Task: estimate the ωB97X-D3(BJ) result for the gas-phase TS for protolytic formation of Re(CH3O)Cl4 from ReCl5 and CH3OH with release of HCl (S = 1 pathway).
Answer: d(Re–Cl) of the breaking bond 2.54 angstrom, Re-Cl Mayer bond order (breaking bond) 0.51, d(H–O) of the breaking bond 1.39 angstrom, H-O Mayer bond order (breaking bond) 0.24, forming Re–O bond length 1.95 angstrom and MBO of the forming Re–O bond 0.84